Task: estimate the PBEsol result for RP-phase Ca3Hf2O7 ((001) film at -2% biaxial strain, space group Cmc21, the ideal Ruddlesden-Popper cell's axes a ≤ b, single domain at 0 K and fixed strain) (remark: not checked against measurements).
Answer: lowest principal static permittivity 22.4, middle principal static permittivity 23.4 and highest principal static permittivity 25.2